SnMgGe2N4 [Cm], +2.4% equibiaxial strain in (001) | PBEsol | calculated band gap 1.05 eV
zinc silicate [I-42m] | PBE | calculated band gap 2.88 eV [experiment: Zn2SiO4 (willemite, R-3): band gap 5.4 eV]
SrCo2As2 [I4/mmm], +6.75% shear deformation between [001] and [110] | r2SCAN | calculated band gap 0.00 eV
Zn2P2O7 [C2/m], on the lattice of Zn2As2O7 | HSE06@PBE | calculated band gap 4.67 eV
2H-tin disulfide | LDA | calculated band gap 1.06 eV [experiment: band gap 2.3 eV (hexagonal)]
BaPbSn2O6 [P4/mmm], uniaxial strain ∥ [100]: -0.5% | PBE | calculated band gap 0.91 eV
NaCuO [I4/mmm], uniaxial strain ∥ [100]: +1.5% | PBE | calculated band gap 1.22 eV
cubic perovskite BaMoO3, biaxially strained by +3% in the (110) plane, cell otherwise fixed | PBE+SOC | calculated band gap 0.00 eV